| formula | space group | system | functional | remark | result |
|---|---|---|---|---|---|
| CaV4O10 | Pm, monoclinic | - | r²SCAN | - | a 4.753 Å; length of lattice vector b 3.586 Å; c 11.29 Å |
| WRh6Sn | P4/mmm, tetragonal | - | r²SCAN | - | a 3.872 Å; c 7.782 Å |
| D019 Fe3Ge | - | Mn_{Ge}, sublattice concentration 1/6 | GGA-PBEsol | doubtful | a 5.039 Å; c 4.105 Å; doped-site bond distance d_avg, averaged over the 12 nearest neighbours 2.511 Å; volume change per atom -1.590 % |
| La4Ti3O12 | R-3, rhombohedral | Pd_{Ti} (site 1 of 2), sublattice concentration 1/6 | HSE | - | a 5.557 Å; c 26.11 Å; doped-site bond distance d_avg, averaged over the 6 nearest neighbours 1.979 Å; volume change per atom 0.228 % |
| YTi2Al4 | I4/mmm, tetragonal | - | r²SCAN | - | a 6.868 Å; c 5.434 Å |
| Ti5Mo3 | Pmm2, orthorhombic | - | r²SCAN | - | a 3.176 Å; length of lattice vector b 6.357 Å; c 6.476 Å |
| Pd5AuAs | P4/mmm, tetragonal | - | r²SCAN | - | a 3.994 Å; c 7.007 Å |
| antifluorite Mg2Pb | - | Au_{Mg}, sublattice concentration 1/16 | r²SCAN | - | a 6.823 Å; doped-site bond distance d_avg, averaged over the 4 nearest neighbours 2.863 Å; volume change per atom 0.132 % |